Interstitial C in luzonite AlGa₃As₄ (P4̄3m) (ordered phase of the alloy) was studied in r²SCAN, where its shortest C–As separation, defect charge +1 equals 1.80 angstrom, its shortest C–As separation, defect charge 0 equals 1.84 angstrom and its shortest C–As separation, defect charge -1 equals 1.91 angstrom.